First-principles data

DFT-r2SCAN predicts that Cu substituting for Mg in Mg2SiO4 in Fd-3m (1 in 16) has a cell spin magnetic moment of 1 Bohr magnetons and a largest on-site spin moment of 0.654 Bohr magnetons. DFT-PBE predicts that neutral v<sub>La</sub> in Al<sub>2</sub>LaO<sub>6</sub>Y in R32 (40-atom supercell) has a cell spin magnetic moment of 2.998 Bohr magnetons and a largest on-site spin moment of 0.283 Bohr magnetons. DFT (LDA) predicts that neutral v<sub>Br</sub> (site 2 of 6) in Br<sub>2</sub>Pb in P3m1 (36-atom supercell) (remark: doubtful: the moment doesn't fit the electron count, so bands are partly filled on this k-mesh) has a cell spin magnetic moment of 0.798 Bohr magnetons and a largest on-site spin moment of 0.234 Bohr magnetons. DFT-HSE06 gives Al<sub>Sn</sub> (next to 3 S and 3 Se) in S<sub>4</sub>Se<sub>2</sub>Sn<sub>2</sub>Ti in P3m1 (doped with 12.5% aluminum) (remark: doubtful) a cell spin magnetic moment of 0.000 Bohr magnetons and a largest on-site spin moment of 0.000 Bohr magnetons. PBE+D3(BJ) gives a neutral Cu-on-Se antisite (site 1 of 3) in La3CuGeSe7 in P63 (24-atom cell) a cell spin magnetic moment of 0.996 Bohr magnetons and a largest on-site spin moment of 0.088 Bohr magnetons. BLYP gives neutral v<sub>Sc</sub> (site 2 of 2) in AlInO<sub>6</sub>Sc<sub>2</sub> in R3 (40-atom supercell) a cell spin magnetic moment of 3 Bohr magnetons and a largest on-site spin moment of 0.530 Bohr magnetons. PBE+D3(BJ) predicts that neutral v<sub>W</sub> (site 2 of 4) in S<sub>3</sub>SeW<sub>2</sub> in P3m1 (36-atom supercell) has a cell spin magnetic moment of 0.092 Bohr magnetons and a largest on-site spin moment of 0.015 Bohr magnetons. DFT-PBE gives Si<sub>N</sub> in Hf<sub>2</sub>N<sub>2</sub>S in P6<sub>3</sub>/mmc (1 out of 12) a cell spin magnetic moment of 0.938 Bohr magnetons and a largest on-site spin moment of 0.149 Bohr magnetons.